Task: estimate the MACE-MPA-0 (machine-learned potential) result for Hg₆ScZr (P6̄m2).
Answer: volume per atom 22.1 Å³/atom

Q: What does MACE-MPA-0 (machine-learned potential) give for GaInN₃Sc (P3m1)?
A: The E_f is -0.55 eV per atom.

Q: What does r2SCAN meta-GGA give for the (0001) surface of C40 NbSi2 (P6222) (6.6 Å film)?
A: The density of electronic states g(E) within roughly 0.2 eV on either side of the Fermi level is 0.851 states/eV per atom.

Task: estimate the DFT (PBE) result for a (001)-oriented surface of tetragonal cesium superoxide (slab thickness = 14.3 Å).
Answer: density of electronic states g(E) within roughly 0.2 eV on either side of the Fermi level 2.304 states/eV per atom

Q: What does PBE+D3(BJ) give for WMo3S6Se2 (P-6m2)?
A: The lattice parameter a is 3.181 Å and the c-axis lattice parameter is 24.48 Å.

Q: What does DFT (PBE) give for a (110)-oriented surface of Cs₂F₆FeTl (Fm3̄m) (slab thickness = 9.9 Å)?
A: The E_vac − E_CBM is 4.52 eV.

Q: What does DFT (PBEsol) give for cubic antiperovskite trisodium oxybromide?
A: The orientationally averaged effective hole mass (harmonic average) is 1.341 m_0 and the max. Γ phonon freq. (computed cell) is 372.7 1/cm.

Task: estimate the r2SCAN+rVV10 result for the Hf(Ti) defect (3-fold site) in titanium aluminum carbide 312 (Ti₃AlC₂) (P6₃/mmc) (sublattice concentration 1/24).
Answer: energy of substitution 0.27 eV